DFT results

| formula | space group | case | functional | remark | result |
|---|---|---|---|---|---|
| CrAl3 (0001) | P63/mmc | 4.5 Å film | GGA-PBEsol | - | surface formation energy 1.26 J/m² |
| Co3Ag2Cu3 | Cm | - | vdW-DF2 | - | electronic DOS in a window of about ±0.4 eV centered on the Fermi energy 1.020 states/eV per atom; spin polarisation near the Fermi level -69.56 %; maximum local spin moment 1.681 μB |
| SrPd2Al | R-3m | - | PET-OMat-S (machine-learned potential) | without LO-TO splitting | maximum zone-center phonon frequency (no LO-TO splitting) 280 cm⁻¹ |
| In7GaTe2Se6 | P3m1 | neutral In vacancy (site 6 of 7), 48-atom cell, from the pure elements | rVV10 | - | energy of formation 2.24 eV |
| Sn2WMoS8 | P3m1 | neutral S-on-Sn antisite (site 1 of 2), 36-atom cell, from the pure elements | r2SCAN+D3(BJ) | - | energy of formation 1.77 eV |
| CeNiSb2 (100) | P4/nmm | 13.0 Å film | mTASK | - | electronic DOS in a window of about ±0.2 eV centered on the Fermi energy 1.121 states/eV per atom |
| ScTaCo2Bi2 (110) | Pmn21 | 7.7 Å film | SG4 | doubtful: it includes the strain energy of another functional's geometry | surface formation energy 1.90 J/m² |
| cuprous telluride | C2/m | S-on-Te substitution (S_Te), 1 in 8 | HSE06+D3(BJ) | - | electronic DOS in a window of about ±0.4 eV centered on the Fermi energy 0.145 states/eV per atom |